Simulation summary

NbCr4Al (F-43m, No. 216); r²SCAN; 11 component of the elastic stiffness tensor in Voigt notation 337 GPa; 12 component of the elastic stiffness tensor in Voigt notation 165 GPa; 44 component of the elastic stiffness tensor in Voigt notation 110 GPa
Cs3Cd2InBr8 (P-3m1); r²SCAN+rVV10 shifted to the HSE06 gap; absorption threshold for vertical transitions at α = 1 μm⁻¹ 3.23 eV; calculated E_onset − E_g 0.50 eV; absorption threshold for vertical transitions at α = 10 μm⁻¹ 3.25 eV; direct absorption coefficient at 589 nm 0.00 per μm; limiting efficiency of a 0.5-micrometre-thick solar cell based on the direct absorption spectrum 2.2 %